{"compound": "monoclinic LiSmO2", "space_group": "P21/c, monoclinic", "method": "r²SCAN shifted to the HSE06 gap", "refractive index extrapolated to infinite wavelength": 1.95, "high-frequency dielectric constant ε_∞": 3.79, "refractive index n (λ = 589 nm)": 1.98, "birefringence Δn at long wavelengths": 0.018, "birefringence at a wavelength of 589 nm": 0.019, "Abbe number V_d": 43}
{"compound": "Hf5VRu4", "space_group": "P4/mmm", "method": "r2SCAN", "Hf 5d orbital occupancy per atom": 2.9, "occupied Hf 5d band center relative to the Fermi level [eV]": -2.89, "V 3d orbital occupancy per atom": 3.8, "occupied V 3d band center relative to the Fermi level [eV]": -1.87, "Ru 4d orbital occupancy per atom": 7.4, "occupied Ru 4d band center relative to the Fermi level [eV]": -2.93}
{"compound": "NbSi", "space_group": "P212121", "method": "r2SCAN", "Nb 4d projected DOS at the Fermi level (states/eV per Nb atom)": 0.55, "Si 3p projected DOS at the Fermi level (states/eV per Si atom)": 0.12}
{"compound": "monoclinic ordered Sn0.25Ge0.75S", "space_group": "Pm, monoclinic", "method": "r²SCAN+rVV10", "m*_DOS,h [mₑ]": 1.7, "valence-band effective DOS at room temperature [cm⁻³]": 5.5e+19, "ΔE(VB1–VB2) [eV]": 0.17}
{"compound": "tetragonal LaNiN", "space_group": "P42/mmc, tetragonal", "method": "r2SCAN", "formation enthalpy [eV per atom]": -0.95}
{"compound": "BSe", "space_group": "P-3m1", "method": "r²SCAN+SOC", "spin-orbit-induced spin splitting in the valence band [meV]": 0.00, "k-linear spin-splitting coefficient of the valence band [eV Å]": 0.00, "SOC-induced conduction-band spin splitting [meV]": 0.00, "conduction-band spin-splitting coefficient α [eV Å]": 0.00}
{"compound": "orthorhombic KGa(SeO3)2", "space_group": "Pnma, orthorhombic", "method": "r2SCAN", "potassium electric field gradient (V_zz) [×10²¹ V/m²]": 1.52, "(V_xx − V_yy)/V_zz at the K site": 0.05, "magnitude of the K quadrupole coupling constant [MHz]": 2.22, "highest-frequency K NQR line [MHz]": 1.11, "gallium electric field gradient (V_zz) [×10²¹ V/m²]": -1.40, "(V_xx − V_yy)/V_zz at the Ga site": 0.37}
{"compound": "monoclinic K4V2S7", "space_group": "C2/m, monoclinic", "method": "HSE06", "computed minimum direct band gap [eV]": 1.84, "computed band-gap energy (incl. SOC) [eV]": 1.82}
{"compound": "tetragonal LaFe4Sn6", "space_group": "I-42m, tetragonal", "method": "r²SCAN+SOC", "anisotropy constant K [MJ/m³]": -0.77, "E_MAE [meV per magnetic atom]": -0.28, "μ₀M_spin [T]": 0.49}
{"compound": "monoclinic KCr(CO3)(PO4)", "space_group": "P21, monoclinic", "method": "r²SCAN+U", "computed E_g [eV]": 0.67}
{"compound": "MgGaAlSe4", "space_group": "I-4", "method": "r²SCAN+rVV10", "hole effective mass m_h* in the (001) plane [mₑ]": 1.3, "hole effective mass along [001] [mₑ]": 1.1}
{"compound": "tetragonal Co3Pt4Cu", "space_group": "P4/mmm, tetragonal", "method": "r2SCAN", "V/N [Å³/atom]": 13.4}